First-principles data

Q: What does r2SCAN+rVV10 give for Sc2Al3 in Fdd2?
A: The crystallographic density D_x is 2.97 g/cc, the energy relative to competing phases is 57 meV/atom, the cohesive energy is 4.39 eV per atom and the DOS(E_F) is 0.72 per eV per atom.

Q: What does r²SCAN give for La3Ag4Sn4 in Immm?
A: The crystallographic density D_x is 7.87 g/cc, the energy relative to competing phases is -33 meV/atom, the cohesive energy is 3.95 eV per atom and the DOS(E_F) is 0.25 per eV per atom.

Task: estimate the r²SCAN result for hexagonal TiGe2 (titanium digermanide) in P6_222.
Answer: crystallographic density D_x 6.77 g/cc, energy relative to competing phases 62 meV/atom, cohesive energy 4.53 eV per atom and DOS(E_F) 0.42 per eV per atom
Experiment gives TiGe2 (TiSi2 type, Fddd) a density of 6.69 g/cm³ (X-ray).

Q: What does r²SCAN give for Sc2Mn3Ir in C2/m?
A: The crystallographic density D_x is 7.60 g/cc, the energy relative to competing phases is -21 meV/atom, the cohesive energy is 4.61 eV per atom and the DOS(E_F) is 0.73 per eV per atom.

Task: estimate the revTPSS result for hexagonal Sc3GeN2 in P6_3/mmc.
Answer: crystallographic density D_x 4.68 g/cc and DOS(E_F) 0.19 per eV per atom

Q: What does HSE06 give for Sm2PdO4 in Cmce?
A: The crystallographic density D_x is 8.06 g/cc and the energy relative to competing phases is 16 meV/atom.

Q: What does r²SCAN give for tetragonal SnCd2SiP4 in I-4?
A: The crystallographic density D_x is 4.41 g/cc, the energy relative to competing phases is 4 meV/atom and the cohesive energy is 3.18 eV per atom.

Task: estimate the r2SCAN+rVV10 result for tetragonal GaHf2Sb3 in P-4m2.
Answer: crystallographic density D_x 10.03 g/cc, energy relative to competing phases -35 meV/atom, cohesive energy 4.67 eV per atom and DOS(E_F) 0.33 per eV per atom

Task: estimate the r2SCAN+rVV10 result for orthorhombic Al4InSb5 in Imm2.
Answer: crystallographic density D_x 4.57 g/cc, energy relative to competing phases 3 meV/atom and cohesive energy 3.39 eV per atom

Task: estimate the r²SCAN result for Mn4FeGe in P-6m2.
Answer: crystallographic density D_x 6.91 g/cc, energy relative to competing phases 111 meV/atom, cohesive energy 3.58 eV per atom and DOS(E_F) 0.62 per eV per atom

Q: What does r²SCAN give for trigonal ZrHf2C3 in P-3m1?
A: The crystallographic density D_x is 10.56 g/cc, the energy relative to competing phases is 3 meV/atom, the cohesive energy is 7.93 eV per atom and the DOS(E_F) is 0.12 per eV per atom.

Q: What does r2SCAN+rVV10 give for Gd2MoO6 in C2/c?
A: The crystallographic density D_x is 7.16 g/cc, the energy relative to competing phases is -58 meV/atom and the cohesive energy is 6.72 eV per atom.

Task: estimate the r2SCAN+U result for BaVTeO6 in P-31c.
Answer: crystallographic density D_x 5.09 g/cc and energy relative to competing phases 27 meV/atom

Task: estimate the r2SCAN+rVV10 result for orthorhombic Th2K2Se5 in Cmce.
Answer: crystallographic density D_x 5.92 g/cc, energy relative to competing phases 15 meV/atom and cohesive energy 5.02 eV per atom

Q: What does r2SCAN+rVV10 give for monoclinic Bi2SnPbPd4 in Cm?
A: The crystallographic density D_x is 11.92 g/cc, the energy relative to competing phases is 35 meV/atom, the cohesive energy is 4.01 eV per atom and the DOS(E_F) is 0.32 per eV per atom.

Q: What does r²SCAN give for Ba3LaIr2O9 in P63/mmc?
A: The crystallographic density D_x is 7.75 g/cc, the energy relative to competing phases is -2 meV/atom, the cohesive energy is 5.63 eV per atom and the DOS(E_F) is 0.31 per eV per atom.